First-principles data

According to r2SCAN meta-GGA, K$_2$AlRhSeS$_3$ (Cm) (2 + 2 superlattice) has a m$_e$* of 1.17 m₀.